Th6Si2PTe3 (C2/m) by r2SCAN+rVV10 => interband ε_2 averaged over 800–2500 nm 18
CaPd2Sn (P63/mmc) by r2SCAN => σ_abs/V for a small spherical nanoparticle in water at λ = 400–700 nm 34 μm²/μm³, σ_abs/V for a small spherical nanoparticle in water at λ = 700–1350 nm 7.6 μm²/μm³